DFT results

Within PBEsol on r2SCAN geometries, amorphous Ta2N with one added Nb atom (relaxed from the largest voids, mean over sites) (remark: not checked against measurements; a learned potential made the glass; the glass settled further at some sites) is found to have a solution energy (against bulk Nb) of -0.46 eV. One CO2 molecule in amorphous porous organosilicate (SiCOH) with a 2:3 molar ratio of methyl groups to silicon (Si27C18O45H54 structural model) (at one cell's lowest site, centred 2.83 Å from the nearest atom of the undisturbed glass, closest contact O to H 2.72 Å) was studied in r2SCAN+rVV10 (remark: not checked against measurements; the glass is a bond-switching model), where its solution energy (from the free gas, negative if bound) equals -0.41 eV and its zero-point correction to the solution energy equals 0.02 eV. One CO2 molecule in a-SiO2 after densification (at one cell's lowest site, centred 2.01 Å from the nearest atom of the undisturbed glass, closest contact C to O 2.47 Å) was studied in r2SCAN+rVV10 (remark: not checked against measurements; the glass is a bond-switching model), where its solution energy (from the free gas, negative if bound) equals 0.20 eV and its zero-point correction to the solution energy equals 0.05 eV. an extra Mo atom in amorphous Zr2Al2O7 (charge +2, Fermi level at mid-gap, mean over cells' lowest sites) was studied in DD-PBE0 on r2SCAN geometries (remark: not checked against measurements; a learned potential made the glass), where its solution energy (against a free Mo atom) equals -4.29 eV. Within optB86b-vdW on r2SCAN geometries, interstitial Mn in Mo2N (I41/amd) (remark: not checked against measurements; the host's order may not be its lowest; the perfect host can distort, which makes this less sure; a lower, rearranged form of the interstitial may be missing) is found to have a solution energy (against bulk Mn) of 3.78 eV. an extra Rh atom in amorphous HfO2 (charge +3, Fermi level at mid-gap, mean over cells' lowest sites) was studied in DD-PBE0 on r2SCAN geometries (remark: not checked against measurements; a learned potential made the glass; the glass settled further in some cells), where its solution energy (against a free Rh atom) equals -1.86 eV. A substitutional Li impurity at the Al site (LiAl) in NiAl (nickel monoaluminide) (Pm-3m, No. 221) was studied in r²SCAN (remark: not checked against measurements), where its solution energy (against bulk Li and bulk Al) equals 1.12 eV. Within PBEsol on r2SCAN geometries, an extra Cu atom in amorphous MgSiO3 (charge 0, mean over cells' lowest sites) (remark: not checked against measurements; a learned potential made the glass; the glass settled further in some cells) is found to have a solution energy (against bulk Cu) of 2.77 eV and a solution energy (against a free Cu atom) of -1.30 eV.